Simulation summary

| compound | system | theory | remark | defect transition level (-1/-2) above EV of GaN [eV] | trap level (-1/-2) below EC of GaN [eV] | thermodynamic charge-state transition energy (-1/-2) measured from the valence band top of amorphous Al2SiO5 [eV] | (-1/-2) charge transition level below the CBM of amorphous Al2SiO5 [eV] |
|---|---|---|---|---|---|---|---|
| near-interface O_i at the GaN(0001)/Al2SiO5 interface | 5.4 Å into the GaN from interface 2, the N face, (000-1), of GaN against Al2SiO5, bonded to 4 Ga at charge +2, bonded to 3 Ga at charge -2 | HSE06 | one site in one model; a metastable level; this method missed its lab check | 2.14 | 1.07 | 3.09 | 2.63 |